formula	case	theory	remark	Mn 4s character of the excess-electron orbital in the relaxed anion [%]	S 3p character of the excess-electron orbital in the relaxed anion [%]	fraction of the excess-electron orbital not spanned by the occupied free-atom shells at the anion equilibrium geometry [%]	r.m.s. radius of the attached electron's orbital in the geometry-optimised anion [Å]
gaseous MnS	name: manganese monosulfide	ωB97M-V//ωB97X-D3(BJ)	a ground state's spin is unsure	39	33	23	2.4